{"compound": "SiS2", "space_group": "P63/mmc", "method": "LDA", "density of states within about 0.2 eV of the Fermi level [states/eV per atom]": 0.166}
{"compound": "AlCuAg", "space_group": "P3m1", "system": "-1.2% uniaxial strain along [0001]", "method": "PBEsol", "density of states within about 0.2 eV of the Fermi level [states/eV per atom]": 0.305, "mean Fermi velocity [10⁵ m/s]": 9.159, "uniaxial stress, positive in tension [GPa]": -1.937}
{"compound": "AgTi", "space_group": "P-6m2", "system": "at 7.5 GPa", "method": "LDA", "density of states within about 0.2 eV of the Fermi level [states/eV per atom]": 1.145, "mean Fermi velocity [10⁵ m/s]": 2.845}
{"compound": "WMo4As4P", "space_group": "Cm", "system": "+0.8% biaxial strain in the (001) plane", "method": "SCAN", "density of states within about 0.2 eV of the Fermi level [states/eV per atom]": 0.387}
{"compound": "AgMo", "space_group": "Cmmm", "system": "+2% uniaxial strain along [001], other dimensions held", "method": "LDA", "density of states within about 0.2 eV of the Fermi level [states/eV per atom]": 0.738, "energy relative to the unstrained cell [meV/atom]": 5.601, "uniaxial stress, positive in tension [GPa]": 5.591}
{"compound": "AlCo2La2As", "space_group": "P4mm", "system": "+1% biaxial strain in the (001) plane", "method": "PBEsol", "density of states within about 0.2 eV of the Fermi level [states/eV per atom]": 0.681, "spin polarisation near the Fermi level [%]": 10.82, "largest spin moment on one atom [μB]": 0.659}
{"compound": "GaSb3Se3Te3", "space_group": "Cm", "method": "optB88-vdW", "remark": "doubtful", "density of states within about 0.2 eV of the Fermi level [states/eV per atom]": 0.104}
{"compound": "VPbO2S", "space_group": "P4/mmm", "method": "BLYP", "density of states within about 0.2 eV of the Fermi level [states/eV per atom]": 0.292, "spin polarisation near the Fermi level [%]": 88.87, "largest spin moment on one atom [μB]": 1.086}